Compound	Case	Theory	Remark	E_B(Mg 2p3/2) (adsorbate-free surface E_vac = 0, calibrated to one experimental line) [eV]
bare MgO(100) surface	surface Mg atom (bonded to 4 O, and to F and C of the adsorbate; 0.1 Å above the adsorbate-free surface's top heavy atom) beside reacted CF2 (split into CO (with O from the slab, on Mg) and 2 × F (on Mg)), adsorbed at a surface density of 0.71 × 10¹⁴ per cm²	PBEsol ΔSCF on r²SCAN+rVV10 geometries	its lab check passed, but had no case like this; its calibration, in a metal, may not carry over; other products may be lower	53.96